When an O atom (bonded to 1 In, 1 Ga and 1 Zn; 3.72 Å from the defect) at an O vacancy holding one H (charge +1; as H on metal; the missing O was bonded to 2 In and 1 Zn; nearest metals In at 1.9 Å, In at 2.0 Å, In at 3.2 Å, Zn at 3.4 Å and In at 3.4 Å) in underdense amorphous InGaZnO₄ of density 5.53 g/cm³ is calculated with HSE06 on r2SCAN geometries (remark: such values missed their lab check; a learned potential made the glass; includes a lasting rearrangement of the glass), the ¹⁷O quadrupolar coupling constant C_Q is 3.56 MHz.